{"compound": "bare Cu(111)", "system": "surface Cu atom (bonded to 9 Cu, and to N of the adsorbate; 0.2 Å above the adsorbate-free surface's top heavy atom) beside intact adsorbed MeNH2, coverage 1.14 per nm²", "method": "PBEsol ΔSCF on r2SCAN+rVV10 geometries", "remark": "its lab check passed, but had no case like this", "Cu 2p3/2 XPS peak position on a Fermi-referenced binding-energy scale calibrated with one measured line [eV]": 932.53, "Cu 2p3/2 BE shift from the substrate signal [eV]": -0.28}